First-principles data

crystal	symmetry	functional	remark	formation energy [eV per atom]
tetragonal AsBiOS₂	P4/nmm	MACE-MPA-0+D3(BJ) (machine-learned potential)	-	-0.71
V2RhCo	P4/mmm	RPA@r²SCAN	-	-0.23
trigonal PtS₈Sn₃	P3̄m1	rev-vdW-DF2	-	-0.50
tetragonal carbon ditelluride	P4₂/mnm	r²SCAN+D3(BJ)	-	1.14
tetragonal AuCr₂Ni	P4/mmm	LDA	-	0.21
orthorhombic ordered Cu₂Zn₀.₅Hg₀.₅SnSe₂Te₂	Amm2	PET-OMat-S (machine-learned potential)	-	-0.25
orthorhombic HfNiSi₂	Pmn2₁	LDA	doubtful: it includes the strain energy of another functional's geometry	-0.65
tetragonal CoGa₁₀La₂	I4/mmm	SOGGA	-	-0.52